Computed values

At the CCSD(T)//ωB97X-D3(BJ) level, the gas-phase ion-pair formation e⁻ + IrMe(CO) → IrMe⁻ + CO⁺ + e⁻ (remark: not checked against measurements) shows a thermochemical onset at 0 K of 15.02 eV. At the PBE0-D3(BJ)//ωB97X-D3(BJ) level, the gas-phase dissociative electron attachment e⁻ + GeMe3I → GeMe2I + CH3⁻ (remark: not checked against measurements) shows a thermochemical onset at 0 K of 3.31 eV. At the CCSD(T)//ωB97X-D3(BJ) level, IrF4⁻ formation by electron attachment to gas-phase IrOF4 with loss of a neutral oxygen atom (remark: not checked against measurements; some of this molecule's thresholds have a large triples correction) shows a thermochemical onset at 0 K of -1.57 eV. According to PBE0-D3(BJ)//ωB97X-D3(BJ), the gas-phase dissociative ionization e⁻ + Ge(OH)(OiPr) → Ge(OH)⁺ + OiPr + 2 e⁻ (remark: not checked against measurements) has a thermochemical onset at 0 K of 10.81 eV. At the ωB97M-V//ωB97X-D3(BJ) level, the gas-phase dissociative electron attachment e⁻ + MoO2F → MoOF + O⁻ (remark: not checked against measurements) shows a thermochemical onset at 0 K of 4.62 eV. At the B2GP-PLYP-D3(BJ)//ωB97X-D3(BJ) level, the gas-phase ion-pair formation e⁻ + SiH3(NHtBu) → SiH3⁻ + NHtBu⁺ (rearranged) + e⁻ (remark: not checked against measurements) shows a thermochemical onset at 0 K of 7.76 eV. At the r²SCAN-D4//ωB97X-D3(BJ) level, the gas-phase dissociative ionization e⁻ + GeMe3(StBu) → GeMe2(StBu) + CH3⁺ + 2 e⁻ (remark: not checked against measurements) shows a thermochemical onset at 0 K of 13.15 eV. According to PBE0-D3(BJ)//ωB97X-D3(BJ), the gas-phase dissociative electron attachment e⁻ + GeH(OMe) → Ge(OMe) + H⁻ (remark: not checked against measurements) has a thermochemical onset at 0 K of 2.21 eV. At the PBE0-D3(BJ)//ωB97X-D3(BJ) level, the dissociative attachment process e + GeClI → I⁻ + GeCl in the gas phase (remark: not checked against measurements) shows a thermochemical onset at 0 K of -0.14 eV. According to ωB97M-V//ωB97X-D3(BJ), the gas-phase dissociative ionization e⁻ + SiMe2I → SiMeI⁺ + CH3 + 2 e⁻ (remark: not checked against measurements) has a thermochemical onset at 0 K of 10.62 eV. At the r²SCAN-D4//ωB97X-D3(BJ) level, Pb–Cl bond scission on electron attachment to gas-phase PbCl giving Pb⁻ and neutral Cl (remark: not checked against measurements) shows a thermochemical onset at 0 K of 2.70 eV. At the r²SCAN-D4//ωB97X-D3(BJ) level, the gas-phase dissociative electron attachment e⁻ + GeH3(NCO) → GeH2(NCO) + H⁻ (remark: not checked against measurements) shows a thermochemical onset at 0 K of 2.71 eV. At the B2GP-PLYP-D3(BJ)//ωB97X-D3(BJ) level, H⁺ fragment ion production via e⁻ + TaHCl → TaCl + H⁺ + 2e⁻ in the gas phase (remark: not checked against measurements; includes a large, rough spin-orbit shift; a ground state's spin is unsure; spin-contaminated) shows a thermochemical onset at 0 K of 16.41 eV. According to B2GP-PLYP-D3(BJ)//ωB97X-D3(BJ), the reaction SbHCl2(g) + e⁻ → SbCl2⁺(g) + H(g) + 2e⁻ (remark: not checked against measurements) has a thermochemical onset at 0 K of 10.79 eV. At the CCSD(T)//ωB97X-D3(BJ) level, the gas-phase dissociative ionization e⁻ + NtBu → (CH3)2CN + CH3⁺ + 2 e⁻ (parent molecule: tert-butylnitrene) (remark: not checked against measurements) shows a thermochemical onset at 0 K of 10.57 eV. According to B2GP-PLYP-D3(BJ)//ωB97X-D3(BJ), the gas-phase ion-pair formation e⁻ + TiCl4(PMe3) → TiCl3(PMe3)⁺ + Cl⁻ + e⁻ (remark: not checked against measurements) has a thermochemical onset at 0 K of 6.58 eV. At the ωB97M-V//ωB97X-D3(BJ) level, the formation of the Rh(OAc)2⁺/H⁻ ion pair in electron collisions with free RhH(OAc)2 molecules (remark: not checked against measurements; a ground state's spin is unsure) shows a thermochemical onset at 0 K of 10.40 eV. According to CCSD(T)//ωB97X-D3(BJ), the dissociative attachment process e + CH2FCl → F⁻ + CH2Cl in the gas phase (remark: not checked against measurements) has a thermochemical onset at 0 K of 1.32 eV. According to ωB97M-V//ωB97X-D3(BJ), the gas-phase dissociative ionization e⁻ + ZnCl2(OMe2) → ZnCl2 + Me2O⁺ + 2 e⁻ (remark: not checked against measurements) has a thermochemical onset at 0 K of 10.46 eV. According to B2GP-PLYP-D3(BJ)//ωB97X-D3(BJ), the gas-phase ion-pair formation e⁻ + OsS → Os⁺ + S⁻ + e⁻ (remark: not checked against measurements; includes a large, rough spin-orbit shift) has a thermochemical onset at 0 K of 10.51 eV. According to CCSD(T)//ωB97X-D3(BJ), the gas-phase dissociative electron attachment e⁻ + ZrClBr3 → ZrClBr2⁻ + Br (remark: not checked against measurements; a ground state's spin is unsure) has a thermochemical onset at 0 K of 2.76 eV. At the CCSD(T)//ωB97X-D3(BJ) level, HfF⁻ formation by electron attachment to gas-phase HfHF with loss of a neutral hydrogen atom (remark: not checked against measurements) shows a thermochemical onset at 0 K of 2.52 eV. At the CCSD(T)//ωB97X-D3(BJ) level, S⁺ fragment ion production via e⁻ + MoSCl4 → MoCl4 + S⁺ + 2e⁻ in the gas phase (remark: not checked against measurements; some of this molecule's thresholds have a large triples correction) shows a thermochemical onset at 0 K of 13.18 eV. According to ωB97M-V//ωB97X-D3(BJ), the gas-phase ion-pair formation e⁻ + SiH2(OEt) → SiH2⁻ + OEt⁺ (rearranged) + e⁻ (remark: not checked against measurements) has a thermochemical onset at 0 K of 8.84 eV. According to r²SCAN-D4//ωB97X-D3(BJ), the formation of the TiF2⁺/OH⁻ ion pair in electron collisions with free TiF2(OH) molecules (remark: not checked against measurements) has a thermochemical onset at 0 K of 11.45 eV. According to ωB97M-V//ωB97X-D3(BJ), the formation of the IrHF⁺/H⁻ ion pair in electron collisions with free IrH2F molecules (remark: not checked against measurements) has a thermochemical onset at 0 K of 11.72 eV. According to ωB97M-V//ωB97X-D3(BJ), the gas-phase fragmentation of CHF2OCH3 into separated OCH3⁺ (isomerized) and CHF2⁻ ions by inelastic electron scattering (parent molecule: difluoromethyl methyl ether) (remark: not checked against measurements) has a thermochemical onset at 0 K of 10.70 eV. At the ωB97M-V//ωB97X-D3(BJ) level, dissociative electron attachment to gas-phase AlCl2(NH2) forming NH2⁻ and AlCl2 (remark: not checked against measurements) shows a thermochemical onset at 0 K of 3.97 eV. At the B2GP-PLYP-D3(BJ)//ωB97X-D3(BJ) level, the gas-phase dissociative electron attachment e⁻ + AlH(PH3) → AlH⁻ + PH3 (remark: not checked against measurements) shows a thermochemical onset at 0 K of 0.13 eV. At the ωB97M-V//ωB97X-D3(BJ) level, the gas-phase dissociative ionization e⁻ + IrCp(CO)(OH2) → Ir(CO)(OH2)⁺ + Cp + 2 e⁻ (remark: not checked against measurements) shows a thermochemical onset at 0 K of 10.39 eV. According to CCSD(T)//ωB97X-D3(BJ), the gas-phase ion-pair formation e⁻ + GeH2(SMe2) → GeH2⁻ + Me2S⁺ + e⁻ (remark: not checked against measurements) has a thermochemical onset at 0 K of 8.53 eV. At the CCSD(T)//ωB97X-D3(BJ) level, O⁺ fragment ion production via e⁻ + MnO2F → MnOF + O⁺ + 2e⁻ in the gas phase (remark: not checked against measurements; a large triples correction; a ground state's spin is unsure; spin-contaminated) shows a thermochemical onset at 0 K of 17.67 eV.